Computed values

aluminum silicate model compound SiF3-OAl(OH)2(H2O) undergoing neutral Si–O hydrolysis in aqueous medium, 3 additional explicit water molecules, pure water, associative mechanism by ωB97M-V/C-PCM//B3LYP-D4 (remark: this method missed its lab check; the metal has fewer neighbors than in many solids, so may react far more easily than its film; the metal may hold too few waters; forms with a further bridge, which can be much lower, were left out) -> largest free energy barrier at 25 °C measured from the reactants or any preceding minimum 38.8 kJ/mol, per-bond log10 TST rate (rate in s⁻¹) in water alone at T = 25 °C 6.0
trigonal YOF, chromium in an interstitial position (Cr_i) by HSE06 (remark: a lower state may be missing; less sure for a partly filled d or f shell; the host's gap may be too narrow; this method missed its lab check) -> (3+/2+) thermodynamic transition level above the valence band edge 2.54 eV, (3+/2+) thermodynamic transition level below the conduction band edge 4.10 eV, (2+/+) thermodynamic transition level above the valence band edge 4.72 eV, (2+/+) thermodynamic transition level below the conduction band edge 1.92 eV, (+/0) thermodynamic transition level above the valence band edge 5.76 eV, (+/0) thermodynamic transition level below the conduction band edge 0.88 eV